Calculated properties

Compound	Symmetry	System	Method	Remark	Result
Hf3Zr3CN5	P2/m, monoclinic	-	PBE	-	ΔEf -1.81 eV/atom
PbSnSSe	P4/mmm, tetragonal	-	PBE	-	V/N 27.5 Å^3/atom
NbVC	P3m1, trigonal	+3% biaxial strain in the (11-20) plane	PBEsol	-	near-Fermi-level density of states (DOS, window half-width ≈ 0.2 eV) 0.552 states/eV per atom; elastic strain energy 29.55 meV atom⁻¹; average in-plane stress (tensile positive) 12.49 GPa
MoAl2	I4/mmm, tetragonal	-	PET-MAD-S 1.6 (machine-learned potential)	without LO-TO splitting	highest optical phonon frequency at Γ 328 cm⁻¹
Au3In5Sn3Sb	Amm2	-1.5% biaxial strain in the (001) plane	MACE-MPA-0 (machine-learned potential)	-	V/N 26.9 Å^3/atom
cesium bismuthide	Fm-3m, cubic	on the lattice of Cs3Sb	LDA	-	electron effective mass m* 0.14 m₀
Ge2BiSbS5	Cm, monoclinic	-1% uniaxial strain along [001]	PBEsol	-	elastic strain energy 0.710 meV atom⁻¹; axial stress under uniaxial loading (tensile positive) -0.891 GPa
Zr2TiSnTe8	P2/m, monoclinic	-	r²SCAN	doubtful: it includes the strain energy of another functional's geometry	ΔEf -0.74 eV/atom
cubic perovskite strontium titanate	-	+4.5% biaxial strain in the (001) plane	PET-OMat-S (machine-learned potential)	-	softest optical mode frequency at q = 0 (negative if unstable) -305.3 cm⁻¹
GeSi3	Cm, monoclinic	-0.5% uniaxial strain along [100]	Tersoff (force field)	-	V/N 20.6 Å^3/atom
AgH4GaO4	P2/m, monoclinic	-	PBE+D3(BJ)	doubtful: the differences between the cells may be largely numerical noise or rounding	electron effective mass m* 0.37 m₀
α′-Ag3In	Pm-3m, cubic	-	PBEsol	doubtful	near-Fermi-level density of states (DOS, window half-width ≈ 0.2 eV) 0.296 states/eV per atom